Formula & Symmetry & System & Theory & Remark & Result \\
\hline
Ga2AlBP4 & R3m & on the lattice of Ga2AlBAs4 & r2SCAN & - & mean NN distance 2.292 Å; mean first-shell distance at the P site 2.368 Å \\
ZrIn2Ga intermetallic & I4/mmm & at 1.5 gigapascals & LDA & - & mean atomic volume 19 Å3/atom \\
barium gallium aluminum selenide BaGaAlSe4 & P4/nbm & - & rVV10 & - & lowest optical-branch frequency at the BZ center (negative for an imaginary mode) 29.81 cm^-1 \\
Ti3VC3N & Amm2 & - & PBEsol & - & theoretical band gap 0.0 eV \\
ordered Sr0.75Ca0.25O & Pm-3m & - & HSE06 & - & lattice parameter a 5.077 Å; ρ 4.656 g/cm^3; mean NN distance 2.539 Å; O–neighbour distance averaged over the 6 closest atoms 2.539 Å \\
magnesium niobium bismuth nitride Mg4NbBiN6 & Cm & - & PET-OMat-S+D3(BJ) (machine-learned potential) & without LO-TO splitting & highest optical phonon frequency at Γ 800 cm^-1 \\
scandium indium yttrium nitride ScInY2N4 & Cm & - & LDA & - & mean atomic volume 13 Å3/atom \\
scandium silver telluride ScAgTe2 & R3m & - & HSE06+D3 & - & mean atomic volume 29 Å3/atom \\